Calculated properties

| compound | space group | system | theory | remark | result |
|---|---|---|---|---|---|
| In4GaAs5 | Cm | In-site Hg (HgIn) (site 4 of 4), 1 of 12 replaced | PET-OMAD-S (machine-learned potential) | - | substitution energy E_sub 1.01 eV |
| WSeS | C2/m | Br substituting for S (site 1 of 2), 1 in 8 | LDA | doubtful: it includes the strain energy of another functional's geometry | substitution energy E_sub 1.76 eV |
| Co3Pt | Pm-3m | (111) face, d_slab = 6.2 Å | r²SCAN | doubtful: it includes the strain energy of another functional's geometry | γ_surf 1.98 J m⁻² |
| HfTaPtSe6 | Cm | atomically thin sheet, 1 layer thick | PBE+D3(BJ) | - | mean NN distance 2.549 angstrom; vertical height h between the lowest and highest atoms 3.332 angstrom; lattice parameter a 3.636 angstrom; cell parameter along the b axis 18.47 angstrom |
| LuAgV4O12 | P-1 | neutral interstitial vanadium, 36-atom supercell, referenced to the pure elements | r²SCAN | doubtful: it includes the strain energy of another functional's geometry | formation enthalpy -1.62 eV |
| Si2CO2 | I-4m2 | sheet, 1 layer | LDA | - | cleaving energy 0.24 J m⁻² |
| Fe | Fm-3m | - | MS2 | doubtful | N(E) within ~0.4 eV of EF 1.510 states/eV per atom |
| rucklidgeite (PbBi2Te4) | - | atomically thin sheet, 1 layer thick | LDA | - | ionization potential 5.53 eV |